* zinc scandium gallium oxide (Zn<sub>2</sub>ScGa<sub>3</sub>O<sub>8</sub>) in R-3m, no. 166: PBEsol frequency of the lowest Γ-point optical mode (negative values denote imaginary frequencies) 115.0 1/cm
* Au4H4SeS3 in Cm: r2SCAN+D3(BJ) frequency of the lowest Γ-point optical mode (negative values denote imaginary frequencies) 35.56 1/cm
* NaLiZnSe2 in P3m1, No. 156: AM05 frequency of the lowest Γ-point optical mode (negative values denote imaginary frequencies) 74.67 1/cm
* ordered Sn<sub>0.4375</sub>Si<sub>0.5625</sub> in R3m, no. 160: r2SCAN (remark: metallic, and in good metals electrons carry most of the heat; the lattice part leaves out scattering by electrons, so may be too high) frequency of the lowest Γ-point optical mode (negative values denote imaginary frequencies) 26.16 1/cm, c-axis phonon thermal conductivity κ<sub>ph</sub> at T = 300 K 4.098 W/m-K
* MgNi2AuN in P4/mmm, No. 123: r2SCAN frequency of the lowest Γ-point optical mode (negative values denote imaginary frequencies) 107.1 1/cm, ρ<sub>ph</sub>(300 K) in the ab plane 33.88 μΩ-cm, phonon-limited electrical resistivity ρ<sub>c</sub> at 300 K 28.84 μΩ-cm, λ 0.409, electron MFP at 300 K 4.278 nm
* F4 Ge1 in I-43m, no. 217, P = 3 GPa: vdW-DF3-opt1 frequency of the lowest Γ-point optical mode (negative values denote imaginary frequencies) 153.2 1/cm
* Ba2CuAuO4 in P4/mmm, -2% biaxial strain in the (100) plane: HSE06 (remark: doubtful: the cells may be in different spin or electronic states, so their differences needn't come from the stated change) frequency of the lowest Γ-point optical mode (negative values denote imaginary frequencies) 75.52 1/cm
* O4 P1 Rb2 Tl1 in I-42m, no. 121: HSEsol frequency of the lowest Γ-point optical mode (negative values denote imaginary frequencies) -59.13 1/cm
* ScHBr2 in P63/mmc, on the lattice of LuHBr2: r2SCAN+D3(BJ) frequency of the lowest Γ-point optical mode (negative values denote imaginary frequencies) 14.39 1/cm
* As5 B1 In4 in R3m, no. 160: PBEsol frequency of the lowest Γ-point optical mode (negative values denote imaginary frequencies) 30.83 1/cm
* spinel Ni<sub>2</sub>GeO<sub>4</sub>, P = 8 GPa: rigid-ion Morse (force field) frequency of the lowest Γ-point optical mode (negative values denote imaginary frequencies) 175.3 1/cm
* Zr-Ga compound Zr<sub>3</sub>Ga in P6<sub>3</sub>/mmc, no. 194: r2SCAN frequency of the lowest Γ-point optical mode (negative values denote imaginary frequencies) 87.56 1/cm